Computed values

r2SCAN+U run on Fe3O2(PO4)2 (space group P21/c, #14) (remark: without LO-TO splitting) finished: maximum zone-center phonon frequency (no LO-TO splitting) = 1143 cm-1
r²SCAN run on Ca2ZnSnO5 (space group Cmc21, #36) finished: single-axis rms displacement u_rms (Ca, 298 K) = 0.092 Å, single-axis rms displacement u_rms (Zn, 298 K) = 0.081 Å, single-axis rms displacement u_rms (Sn, 298 K) = 0.066 Å, single-axis rms displacement u_rms (O, 298 K) = 0.085 Å
r2SCAN+rVV10 run on Ba2SrBi2 (space group Cmc21, #36), at 300 kelvin finished: lattice thermal conductivity along the a axis = 0.72 W/(m·K), κL,b = 0.51 W/(m·K), LTC along the c-axis = 0.54 W/(m·K)
r²SCAN run on CaMg2P2 (space group P-3m1, #164) finished: average phonon frequency of the Ca atoms = 166 cm-1, average phonon frequency of the Mg atoms = 254 cm-1, average phonon frequency of the P atoms = 250 cm-1
r²SCAN run on In7S10 (space group R32, #155) (remark: signs depend on the cell's orientation) finished: nonlinear optical coefficient d11 = 4.50 pm/V
r2SCAN+U and HSE06 run on CrGeNbO6 (space group P42nm) (remark: signs depend on the cell's orientation) finished: piezoelectric charge coefficient d15 = 8.6 pC/N, piezoelectric charge coefficient d31 = 1.4 pC/N, piezoelectric charge coefficient d33 = -0.8 pC/N
r²SCAN run on MgBe2Se3 (space group Cc, #9) (remark: signs depend on the cell's orientation) finished: lattice contribution to the linear electro-optic coefficient r33 = -1.25 pm/V, lattice contribution to the linear electro-optic coefficient r11 = 0.75 pm/V, lattice contribution to the linear electro-optic coefficient r21 = -0.67 pm/V, lattice contribution to the linear electro-optic coefficient r62 = -0.64 pm/V, lattice contribution to the linear electro-optic coefficient r42 = 0.44 pm/V, lattice contribution to the linear electro-optic coefficient r51 = 0.42 pm/V
r²SCAN run on NASICON-type AgHf2(PO4)3 finished: wavenumber of the most intense Raman band = 1045 cm-1, area percentage of the strongest Raman peak = 21, scattering efficiency of the most intense Raman band = 47 ×10⁻⁹ per cm per sr, sum of the scattering efficiencies of all Raman lines = 220 ×10⁻⁹ per cm per sr, average electronic dielectric constant = 2.94
r2SCAN+rVV10 run on AgIn3Sb2Te2 (space group P-4m2, #115), at 600 kelvin finished: median heat-carrier MFP = 12 nm, median speed of heat-carrying phonons = 1.5 km/s, median phonon lifetime (heat-carrying modes) = 7.5 ps
r2SCAN+rVV10 run on HgBeTe2 (space group Pna21) finished: E_above_hull = 14 meV per atom, cohesive energy Ec = 2.71 eV atom⁻¹, ρ = 6.97 g/cm3, DFT+SOC formation energy = -0.300 eV atom⁻¹
r2SCAN+U+rVV10 run on NiCo3O8 (space group R-3m, #166), at 300 kelvin finished: cutoff frequency for 50% of the phonon heat transport in 100 nm grains = 178 cm-1, cutoff frequency for 90% of the phonon heat transport in 100 nm grains = 364 cm-1
r²SCAN run on Ag2PdPt3S8 (space group P2/m), at 300 K finished: lattice thermal conductivity = 4.7 W/(m·K), isotopically pure lattice thermal conductivity = 4.7 W/(m·K), lattice thermal conductivity at a crystallite size of 100 nm = 2.5 W/(m·K), phononic thermal diffusivity = 2.4 mm²/s, CV = 1.91 MJ/(m³ K), anharmonic phonon linewidth as a percentage of phonon frequency (weighted by heat capacity) = 1.1
r2SCAN+rVV10 run on Na2LiY3Se6 (space group C2/m, #12) finished: mean Na on-site force constant = 36 N/m, mean Li on-site force constant = 10 N/m, mean Y on-site force constant = 126 N/m, mean Se on-site force constant = 93 N/m
r²SCAN run on Ni6BP2 (space group P-62m, #189) finished: a-axis plasma energy = 4.1 eV, ħω_p,c = 3.2 eV
r2SCAN+rVV10 run on InAl2As3 (space group Cc, #9), at 300 kelvin finished: percentage ratio of third-order to harmonic forces under classical thermal sampling = 17, percent of heat-carrying phonon scattering due to four-phonon processes = 11, percent of lattice heat conduction due to interband phonon tunneling = 0.00
PBEsol + SOC run on Hf4AlAs (space group I422, #97) finished: plasma frequency = 2.8 eV, vF,rms = 0.41 ×10⁶ m/s, ħω_ln = 14 meV, ħω̄_2 = 16 meV, λ⟨(ħω)²⟩ = 58 meV², phonon energy ħω where cumulative λ(ω) reaches λ/2 = 13 meV